H$_{i}$ in half-Heusler NiSbSc was studied in hybrid DFT (HSE06), where its (+/-) thermodynamic transition level above the valence band edge equals 0.23 eV and its (+/-) thermodynamic transition level below the conduction band edge equals 0.16 eV.
Within r2SCAN with HSE06 band edges, vanadium incorporated on the zirconium sublattice in Nb$_2$O$_8$ZnZr (space group P2, #3) is found to have a (+/0) thermodynamic transition level above the valence band edge of 2.44 eV, a (+/0) thermodynamic transition level below the conduction band edge of 2.42 eV, a (0/-) thermodynamic transition level above the valence band edge of 2.92 eV, a (0/-) thermodynamic transition level below the conduction band edge of 1.94 eV, a (-/2-) thermodynamic transition level above the valence band edge of 4.02 eV and a (-/2-) thermodynamic transition level below the conduction band edge of 0.83 eV.
Within r2SCAN with HSE06 band edges, V$_{Sr}$ in α-NaFeO2-type HfN$_2$Sr (remark: further charges may be stable) is found to have a (4+/2+) thermodynamic transition level above the valence band edge of 0.24 eV, a (4+/2+) thermodynamic transition level below the conduction band edge of 0.94 eV, a (2+/2-) thermodynamic transition level above the valence band edge of 0.27 eV and a (2+/2-) thermodynamic transition level below the conduction band edge of 0.92 eV.
Nb$_{Th}$ in ekanite (Ca$_2$O$_{20}$Si$_8$Th) was studied in DD-RSH-CAM, where its (0/-) thermodynamic transition level above the valence band edge equals 6.41 eV and its (0/-) thermodynamic transition level below the conduction band edge equals 2.95 eV.
W on Ta's site in M'-YTaO4 (space group P2/c) was studied in r2SCAN with HSE06 band edges, where its (+/0) thermodynamic transition level above the valence band edge equals 3.96 eV, its (+/0) thermodynamic transition level below the conduction band edge equals 1.71 eV, its (0/-) thermodynamic transition level above the valence band edge equals 4.80 eV, its (0/-) thermodynamic transition level below the conduction band edge equals 0.87 eV, its (-/3-) thermodynamic transition level above the valence band edge equals 5.53 eV and its (-/3-) thermodynamic transition level below the conduction band edge equals 0.15 eV.
Sr$_{i}$ in H$_3$NO$_6$Sr$_2$ (space group P$\bar{6}$2m, #189) was studied in hybrid DFT (HSE06) (remark: further charges may be stable), where its (+/0) thermodynamic transition level above the valence band edge equals 2.98 eV and its (+/0) thermodynamic transition level below the conduction band edge equals 1.76 eV.
Within r2SCAN with HSE06 band edges, W$_{Nb}$ in Ca$_2$LaNbO$_6$ (space group R3, #146) is found to have a (+/0) thermodynamic transition level above the valence band edge of 4.14 eV, a (+/0) thermodynamic transition level below the conduction band edge of 1.18 eV, a (0/-) thermodynamic transition level above the valence band edge of 4.57 eV, a (0/-) thermodynamic transition level below the conduction band edge of 0.76 eV, a (-/2-) thermodynamic transition level above the valence band edge of 4.90 eV and a (-/2-) thermodynamic transition level below the conduction band edge of 0.42 eV.
Within r2SCAN with HSE06 band edges, C$_{O}$ in wollastonite-2M (CaO$_3$Si) (on the 4e position, fractional coordinates 0.27, 0.12, 0.39) is found to have a (4+/3+) thermodynamic transition level above the valence band edge of 1.34 eV.
Within hybrid DFT (HSE06), N$_{O}$–Ca$_{La}$ in rhombohedral perovskite AlLaO$_3$ (remark: the host may rearrange around Ca_La–N_O(+1)) is found to have a (2+/+) thermodynamic transition level above the valence band edge of 1.44 eV, a (2+/+) thermodynamic transition level below the conduction band edge of 4.02 eV, a (+/-) thermodynamic transition level above the valence band edge of 1.73 eV and a (+/-) thermodynamic transition level below the conduction band edge of 3.73 eV.
Within r2SCAN+rVV10 with HSE06 band edges, N$_{S}$ in B1 BaS (remark: further charges may be stable) is found to have a (3+/2+) thermodynamic transition level above the valence band edge of 0.63 eV and a (3+/2+) thermodynamic transition level below the conduction band edge of 2.49 eV.
Sb$_{Ge}$ in chalcopyrite GeMgSb$_2$ was studied in hybrid DFT (HSE06), where its (+/0) thermodynamic transition level above the valence band edge equals 0.89 eV and its (+/0) thermodynamic transition level below the conduction band edge equals 0.11 eV.
Cd vacancy in Cu2CdGeTeS3 (space group Cm) was studied in DD-RSH-CAM, where its (0/2-) thermodynamic transition level above the valence band edge equals 0.47 eV and its (0/2-) thermodynamic transition level below the conduction band edge equals 1.05 eV.
V$_{Te}$ in O$_6$Sc$_2$Te (space group P4$_2$/mnm, #136) was studied in hybrid DFT (HSE06), where its (3+/2+) thermodynamic transition level above the valence band edge equals 1.14 eV, its (3+/2+) thermodynamic transition level below the conduction band edge equals 3.21 eV, its (2+/+) thermodynamic transition level above the valence band edge equals 1.40 eV and its (2+/+) thermodynamic transition level below the conduction band edge equals 2.95 eV.
Within DD-RSH-CAM, Sb$_{Sn}$ in ordered AgSn$_{0.5}$Ge$_{0.5}$S$_2$ (space group Pmn2$_1$, #31) is found to have a (+/0) thermodynamic transition level above the valence band edge of 1.41 eV, a (+/0) thermodynamic transition level below the conduction band edge of 0.93 eV, a (0/-) thermodynamic transition level above the valence band edge of 1.76 eV and a (0/-) thermodynamic transition level below the conduction band edge of 0.58 eV.
Within hybrid DFT (HSE06), Sb$_{Te}$ in Se$_2$Te (space group R$\bar{3}$m, #166) (remark: further charges may be stable) is found to have a (+/-) thermodynamic transition level above the valence band edge of 0.29 eV and a (+/-) thermodynamic transition level below the conduction band edge of 0.12 eV.
Within hybrid DFT (HSE06), N$_{Te}$ in 2H-Te$_2$W is found to have a (0/-) thermodynamic transition level above the valence band edge of 0.62 eV and a (0/-) thermodynamic transition level below the conduction band edge of 0.62 eV.
O$_{Sb}$ in chalcopyrite GaSb$_{0.5}$As$_{0.5}$ was studied in hybrid DFT (HSE06), where its (+/-) thermodynamic transition level above the valence band edge equals 0.32 eV and its (+/-) thermodynamic transition level below the conduction band edge equals 0.75 eV.
Gd on Pb's site in galena (PbS) (space group Fm-3m) was studied in r2SCAN+rVV10 with HSE06 band edges (remark: further charges may be stable; 4f levels left out), where its (+/0) thermodynamic transition level above the valence band edge equals 0.80 eV and its (+/0) thermodynamic transition level below the conduction band edge equals 0.00 eV.
Within hybrid DFT (HSE06), interstitial Sn in antiperovskite Ca3SnO (space group Pm-3m) is found to have a (0/-) thermodynamic transition level above the valence band edge of 0.07 eV, a (0/-) thermodynamic transition level below the conduction band edge of 0.30 eV, a (-/2-) thermodynamic transition level above the valence band edge of 0.26 eV and a (-/2-) thermodynamic transition level below the conduction band edge of 0.10 eV.
Within DD-RSH-CAM, I$_{Se}$ in AsGeSe (space group C2/m, #12) is found to have a (+/0) thermodynamic transition level above the valence band edge of 0.80 eV, a (+/0) thermodynamic transition level below the conduction band edge of 0.35 eV, a (0/-) thermodynamic transition level above the valence band edge of 1.09 eV and a (0/-) thermodynamic transition level below the conduction band edge of 0.06 eV.
Within hybrid DFT (HSE06), Se$_{As}$–Ga$_{As}$ in ZB AsGa is found to have a (+/0) thermodynamic transition level above the valence band edge of 0.21 eV, a (+/0) thermodynamic transition level below the conduction band edge of 1.14 eV, a (0/-) thermodynamic transition level above the valence band edge of 0.48 eV and a (0/-) thermodynamic transition level below the conduction band edge of 0.87 eV.
Mn$_{Sn}$ in Cu$_2$S$_3$SeSnZn (space group P1, #1) was studied in r2SCAN with HSE06 band edges (remark: further charges may be stable), where its (0/-) thermodynamic transition level above the valence band edge equals 0.70 eV and its (0/-) thermodynamic transition level below the conduction band edge equals 0.46 eV.
Interstitial O in SrZrO3 (space group Pnma) was studied in r2SCAN with HSE06 band edges, where its (2+/+) thermodynamic transition level above the valence band edge equals 0.36 eV.
Within hybrid DFT (HSE06), Al on C's site in MgB2C2 (space group Cmce) (site 16g at 0.12 0.17 0.22) (remark: further charges may be stable) is found to have a (3+/2+) thermodynamic transition level above the valence band edge of 0.73 eV, a (3+/2+) thermodynamic transition level below the conduction band edge of 1.16 eV, a (2+/+) thermodynamic transition level above the valence band edge of 0.90 eV, a (2+/+) thermodynamic transition level below the conduction band edge of 0.99 eV, a (+/0) thermodynamic transition level above the valence band edge of 1.84 eV and a (+/0) thermodynamic transition level below the conduction band edge of 0.05 eV.
F$_{Te}$ in marcasite FeTe$_2$ (space group Pnnm, #58) was studied in hybrid DFT (HSE06), where its (0/2-) thermodynamic transition level above the valence band edge equals 0.72 eV and its (0/2-) thermodynamic transition level below the conduction band edge equals 0.37 eV.
Gd on Cd's site in Cu2CdSiTe2Se2 (space group Fmm2) was studied in r2SCAN+rVV10 with HSE06 band edges (remark: 4f levels left out), where its (+/0) thermodynamic transition level above the valence band edge equals 1.17 eV and its (+/0) thermodynamic transition level below the conduction band edge equals 0.01 eV.
V$_{Bi}$ in BiLuO$_3$ (space group C2/c, #15) was studied in hybrid DFT (HSE06), where its (+/0) thermodynamic transition level above the valence band edge equals 1.09 eV.
Within hybrid DFT (HSE06), O on Sb's site in In2AlSb3 (space group I-4m2) (site 4f at 0 0.5 0.58) is found to have a (+/-) thermodynamic transition level above the valence band edge of 0.51 eV and a (+/-) thermodynamic transition level below the conduction band edge of 0.43 eV.
Within hybrid DFT (HSE06), Zr$_{Y}$ in BO$_{12}$S$_3$Y (space group C2/c, #15) is found to have a (0/-) thermodynamic transition level above the valence band edge of 6.87 eV and a (0/-) thermodynamic transition level below the conduction band edge of 0.69 eV.
Within hybrid DFT (HSE06), P$_{Si}$ in Cu$_2$SSiTe$_3$Zn (space group Cm, #8) is found to have a (+/0) thermodynamic transition level above the valence band edge of 0.52 eV, a (+/0) thermodynamic transition level below the conduction band edge of 0.59 eV, a (0/-) thermodynamic transition level above the valence band edge of 0.68 eV and a (0/-) thermodynamic transition level below the conduction band edge of 0.42 eV.
V on Zr's site in Ag2Zr(SeO3)2F2 (space group Cmce) was studied in r2SCAN with HSE06 band edges, where its (+/0) thermodynamic transition level above the valence band edge equals 0.76 eV, its (+/0) thermodynamic transition level below the conduction band edge equals 3.00 eV, its (0/-) thermodynamic transition level above the valence band edge equals 1.57 eV and its (0/-) thermodynamic transition level below the conduction band edge equals 2.18 eV.
O$_{As}$ in AlAs$_3$In$_2$ (space group I$\bar{4}$m2, #119) (4f site at (0, 0.5, 0.57)) was studied in hybrid DFT (HSE06), where its (+/-) thermodynamic transition level above the valence band edge equals 0.79 eV and its (+/-) thermodynamic transition level below the conduction band edge equals 0.33 eV.